## Ag$_{2}$InGaTe$_{4}$ in No. 82
r2SCAN+rVV10 results
heat capacity per unit mass at constant volume and 298 K: 0.213 kJ/(kg K)